Simulation summary

Mg3Pd4Ga7 (C2/m, No. 12) by r2SCAN → bulk resistivity times mean free path along the axis where the product is largest 22.5 ×10⁻¹⁶ Ω m²
SrRh2Al10 (Cmcm, No. 63) by r2SCAN → bulk resistivity times mean free path along the axis where the product is largest 39.9 ×10⁻¹⁶ Ω m²
Hf2Ni2Cu3 (C2/m, No. 12) by r2SCAN → bulk resistivity times mean free path along the axis where the product is largest 15.9 ×10⁻¹⁶ Ω m²
SrMnGe3 (P6_3/mmc, No. 194) by r2SCAN → bulk resistivity times mean free path along the axis where the product is largest 32.0 ×10⁻¹⁶ Ω m², current spin polarization 15 %
Fe5Ni2Ir (I4/mmm, No. 139) by r2SCAN → bulk resistivity times mean free path along the axis where the product is largest 10.4 ×10⁻¹⁶ Ω m², current spin polarization 65 %
Zr8CO3 (C2/m) by r2SCAN → bulk resistivity times mean free path along the axis where the product is largest 30.3 ×10⁻¹⁶ Ω m²
LaMgZn (Pmma) by r2SCAN → bulk resistivity times mean free path along the axis where the product is largest 23.0 ×10⁻¹⁶ Ω m²
Sr6Pt2Ag (P-31m, No. 162) by r2SCAN → bulk resistivity times mean free path along the axis where the product is largest 47.0 ×10⁻¹⁶ Ω m²
WMo2Ga8 (C2/m, No. 12) by r2SCAN → bulk resistivity times mean free path along the axis where the product is largest 216 ×10⁻¹⁶ Ω m²
Y2Nb2Ge2C (I4/mmm, No. 139) by r2SCAN → bulk resistivity times mean free path along the axis where the product is largest 24.7 ×10⁻¹⁶ Ω m², current spin polarization 7 %
CaScPd2As2 (P63/mmc) by r2SCAN → bulk resistivity times mean free path along the axis where the product is largest 30.0 ×10⁻¹⁶ Ω m²
Sc2MgCo2 (Immm, No. 71) by r2SCAN → bulk resistivity times mean free path along the axis where the product is largest 38.2 ×10⁻¹⁶ Ω m²
Cs3GaSn4 (Pmmn, No. 59) by r2SCAN → bulk resistivity times mean free path along the axis where the product is largest 586 ×10⁻¹⁶ Ω m²
La5Au2Sb (I4/mcm, No. 140) by r2SCAN → bulk resistivity times mean free path along the axis where the product is largest 38.2 ×10⁻¹⁶ Ω m², current spin polarization -6 %
HfFe6Al6 (Immm) by r2SCAN → bulk resistivity times mean free path along the axis where the product is largest 31.5 ×10⁻¹⁶ Ω m², current spin polarization 6 %
CaNiRuB2 (I-4m2, No. 119) by r2SCAN → bulk resistivity times mean free path along the axis where the product is largest 315 ×10⁻¹⁶ Ω m²